DFT results

first intermediate in the aqueous cleavage of the Si-N bond of Si(NH2)2F-NHSiH3 (a cluster model of silicon nitride) by F⁻, 6 further explicit waters, etchant at 1 mol/L, associative path; at this point: adduct by ωB97M-V/SMD//B3LYP-D4 → Wiberg index of the scissile Si–N bond to the leaving group 0.71, IAO partial charge of the central Si 1.79 e, IAO charge on the leaving N -1.17 e, Wiberg bond order (WBO) of the new silicon–oxygen bond 0.40
fourth transition state in the aqueous cleavage of the Si-N bond of Si(NHSiH3)3-NH2 (a cluster model of silicon nitride) by HO2⁻ (keeping its O-O bond), 3 further explicit waters, etchant at 1 mol/L, associative path; at this point: Si-N breaks by ωB97M-V/SMD//B3LYP-D4 → Wiberg index of the scissile Si–N bond to the leaving group 0.12, IAO partial charge of the central Si 1.70 e, IAO charge on the leaving N -0.82 e
fourth transition state in the aqueous cleavage of the Si-N bond of Si(NH2)3-NHSiH3 (a cluster model of silicon nitride) by HF with H3PO4, 3 further explicit waters, etchant at 1 mol/L, its parts already together, associative path; at this point: H transfer by ωB97M-V/SMD//B3LYP-D4 → Wiberg index of the scissile Si–N bond to the leaving group 0.68, IAO partial charge of the central Si 1.78 e, IAO charge on the leaving N -1.20 e
first transition state in the aqueous cleavage of the Si-N bond of Si(NH2)3-NH2 (a cluster model of silicon nitride) by water, 3 further explicit waters, in pure water, associative path; at this point: Si-O forms by ωB97M-V/SMD//B3LYP-D4 → Wiberg index of the scissile Si–N bond to the leaving group 0.80, IAO partial charge of the central Si 1.74 e, IAO charge on the leaving N -1.06 e, Wiberg bond index of the forming Si–O bond 0.15
fourth transition state in the aqueous cleavage of the Si-N bond of Si(NH2)F2-NH2 (a cluster model of silicon nitride) by HF2⁻, 3 further explicit waters, etchant at 1 mol/L, associative path; at this point: Si-N breaks by ωB97M-V/SMD//B3LYP-D4 → Wiberg index of the scissile Si–N bond to the leaving group 0.08, IAO partial charge of the central Si 1.98 e, IAO charge on the leaving N -0.85 e
second transition state in the aqueous cleavage of the Si-N bond of Si(OH)2-NH in the ring Si(OH)2NH(SiH2NH) (a cluster model of silicon nitride) by H3PO4, 3 further explicit waters, etchant at 1 mol/L, associative path; at this point: Si-N breaks by ωB97M-V/SMD//B3LYP-D4 → Wiberg index of the scissile Si–N bond to the leaving group 0.18, IAO partial charge of the central Si 1.84 e, IAO charge on the leaving N -1.00 e
the third intermediate in the aqueous cleavage of the Si-N bond of Si(NHSiH3)2(NH2)-NHSiH3 (a cluster model of silicon nitride) by HF2⁻, 3 further explicit waters, etchant at 1 mol/L, associative path; at this point: adduct by ωB97M-V/SMD//B3LYP-D4 → Wiberg index of the scissile Si–N bond to the leaving group 0.41, IAO partial charge of the central Si 1.74 e, IAO charge on the leaving N -0.95 e, Wiberg bond order (WBO) of the new silicon–fluorine bond 0.45
the first transition state in the aqueous cleavage of the Si-N bond of Si(NH2)2-NH in the ring Si(NH2)2NH(SiH2NH) (a cluster model of silicon nitride) by OH⁻, 3 further explicit waters, etchant at 1 mol/L, associative path; at this point: Si-O forms and H transfer by ωB97M-V/SMD//B3LYP-D4 → Wiberg index of the scissile Si–N bond to the leaving group 0.73, IAO partial charge of the central Si 1.70 e, IAO charge on the leaving N -1.20 e, Wiberg bond index of the forming Si–O bond 0.21
the second transition state in the aqueous cleavage of the Si-N bond of Si(OSi(OH)3)(OH)2-NHSiH3 (a cluster model of nitride with silica on it) by water (helped by H3PO4), 3 further explicit waters, etchant at 1 mol/L, associative path; at this point: Si-N breaks and H transfer by ωB97M-V/SMD//B3LYP-D4 → Wiberg index of the scissile Si–N bond to the leaving group 0.21, IAO partial charge of the central Si 1.92 e, IAO charge on the leaving N -0.97 e
second transition state in the aqueous cleavage of the Si-N bond of Si(NH2)2F-NHSiH3 (a cluster model of silicon nitride) by water, 2 further explicit waters, in pure water, associative path; at this point: 3 H transfers by ωB97M-V/SMD//B3LYP-D4 → Wiberg index of the scissile Si–N bond to the leaving group 0.72, IAO partial charge of the central Si 1.79 e, IAO charge on the leaving N -1.19 e
first TS of Si-N bond scission by the HF2⁻ ion in aqueous solution (Si(NH2)(OH)2-NH2 cluster model of silicon nitride), 3 further explicit waters, etchant at 1 mol/L, associative path; at this point: Si-F forms by ωB97M-V/SMD//B3LYP-D4 → Wiberg index of the scissile Si–N bond to the leaving group 0.83, IAO partial charge of the central Si 1.87 e, IAO charge on the leaving N -1.02 e, Wiberg bond index of the forming Si–F bond 0.14
second intermediate (INT2) in Si-N bond cleavage by HF2⁻(aq) in silicon nitride represented by the cluster Si(OH)3-NHSiF3, 3 further explicit waters, etchant at 1 mol/L, associative path; at this point: adduct by ωB97M-V/SMD//B3LYP-D4 → Wiberg index of the scissile Si–N bond to the leaving group 0.67, IAO partial charge of the central Si 1.88 e, IAO charge on the leaving N -1.22 e, Wiberg bond order (WBO) of the new silicon–fluorine bond 0.42